DFT results

Crystal & Space group & System & Theory & Remark & Surface energy [J/m²] \\
\hline
IrHfSi & Pnma, orthorhombic & (101) facet & r2SCAN meta-GGA & - & 2.4 \\
Sn3La4Sb8 & C2/m, monoclinic & (40-1) facet & r²SCAN+rVV10 & - & 0.8 \\
half-Heusler BiCuMg & F-43m, cubic & (110) facet & r2SCAN meta-GGA & - & 0.7 \\
YAuBi & F-43m & (111) surface & r²SCAN+rVV10 & - & 0.6 \\
Ir3AcB & Pm-3m, cubic & (100) facet & r²SCAN+rVV10 & - & 2.0 \\
Hf2Ge3Te & Cmcm, orthorhombic & (010) facet & r²SCAN+rVV10 & - & 0.2 \\
yttrium fluorosulfide & R-3m, rhombohedral & (0001) facet, another cut of the same face & r2SCAN meta-GGA & may be polar & 1.5 \\
CuAcC & C2/m, monoclinic & (11-2) facet & r2SCAN meta-GGA & - & 0.7 \\